{"formula": "interstitial O near the Al2O3/As-terminated In0.5Ga0.5As(001) interface", "case": "5.2 Å into the amorphous Al2O3 from interface 2, the lower As-terminated (001) face of In0.5Ga0.5As against Al2O3, bonded to 3 Al at charge -2", "xc": "HISS", "remark": "one site in one model; shallow levels aren't counted", "thermodynamically stable charge state for all Fermi levels in the In0.5Ga0.5As gap [e]": -2}